- Cs2 Mo1 O12 U3 (space group R-3m, No. 166): r2SCAN+U Mo 4d electron count per atom (filled states) 3.6, centroid of the occupied Mo 4d PDOS (E_VBM = 0) -3.98 eV, O 2p electron count per atom (filled states) 4.6, centroid of the occupied O 2p PDOS (E_VBM = 0) -3.53 eV
- H5 K2 Mn1 (space group P4/mmm, No. 123): DFT (r2SCAN) K 3p electron count per atom (filled states) 6.0, centroid of the occupied K 3p PDOS (E_VBM = 0) -14.84 eV, Mn 3d electron count per atom (filled states) 5.4, centroid of the occupied Mn 3d PDOS (E_VBM = 0) -3.64 eV, H 1s electron count per atom (filled states) 1.4, centroid of the occupied H 1s PDOS (E_VBM = 0) -3.79 eV
- K2 Nd1 O15 P5 (space group Cc, No. 9): DFT (r2SCAN) O 2p electron count per atom (filled states) 5.0, centroid of the occupied O 2p PDOS (E_VBM = 0) -2.76 eV
- BaMnGa2Ge (space group P4/mmm): DFT (r2SCAN) Ga 4p electron count per atom (filled states) 2.2, Ga 4p-band center vs. EF (occupied states) -2.71 eV, Ge 4s electron count per atom (filled states) 1.6, Ge 4s-band center vs. EF (occupied states) -8.58 eV, Ge 4p electron count per atom (filled states) 3.0, Ge 4p-band center vs. EF (occupied states) -2.70 eV
- Ge1 Hf1 Te4 (space group Cmc21, No. 36): r2SCAN+rVV10 Te 5p electron count per atom (filled states) 4.2, centroid of the occupied Te 5p PDOS (E_VBM = 0) -2.94 eV
- Cs2CaZnBi2 (space group Ibam): r2SCAN+rVV10 Cs 5p electron count per atom (filled states) 6.0, centroid of the occupied Cs 5p PDOS (E_VBM = 0) -9.52 eV, Zn 3d electron count per atom (filled states) 10, centroid of the occupied Zn 3d PDOS (E_VBM = 0) -6.66 eV, Bi 6s electron count per atom (filled states) 1.8, centroid of the occupied Bi 6s PDOS (E_VBM = 0) -9.87 eV
- CdNpTiO6 (space group P-31c): r2SCAN+U Ti 3d electron count per atom (filled states) 1.9, centroid of the occupied Ti 3d PDOS (E_VBM = 0) -2.97 eV, O 2p electron count per atom (filled states) 4.7, centroid of the occupied O 2p PDOS (E_VBM = 0) -2.33 eV
- Rb2CuRhF6 (space group Fm-3m): DFT (r2SCAN) F 2p electron count per atom (filled states) 5.7, centroid of the occupied F 2p PDOS (E_VBM = 0) -5.37 eV
- MgZn2TeO6 (space group C2/c): DFT (r2SCAN) Zn 3d electron count per atom (filled states) 9.9, centroid of the occupied Zn 3d PDOS (E_VBM = 0) -4.19 eV, Te 5s electron count per atom (filled states) 0.7, centroid of the occupied Te 5s PDOS (E_VBM = 0) -9.50 eV, Te 5p electron count per atom (filled states) 1.2, centroid of the occupied Te 5p PDOS (E_VBM = 0) -5.34 eV
- Am1 O8 Tc2 (space group P-3m1, No. 164): r2SCAN+rVV10 Am 6d electron count per atom (filled states) 1.0, Am 6d-band center vs. EF (occupied states) -5.90 eV, Am 5f electron count per atom (filled states) 6.4, Am 5f-band center vs. EF (occupied states) -0.53 eV, Tc 4d electron count per atom (filled states) 4.3, Tc 4d-band center vs. EF (occupied states) -7.22 eV
- Ac2 H1 N1 Te1 (space group I-4m2, No. 119): DFT (r2SCAN) H 1s electron count per atom (filled states) 1.0, centroid of the occupied H 1s PDOS (E_VBM = 0) -3.51 eV, Te 5s electron count per atom (filled states) 1.6, centroid of the occupied Te 5s PDOS (E_VBM = 0) -10.24 eV, Te 5p electron count per atom (filled states) 4.4, centroid of the occupied Te 5p PDOS (E_VBM = 0) -1.87 eV
- C16H13Cl2FN2OS (space group P-1, No. 2): r2SCAN+rVV10 F 2p electron count per atom (filled states) 5.2, centroid of the occupied F 2p PDOS (E_VBM = 0) -6.66 eV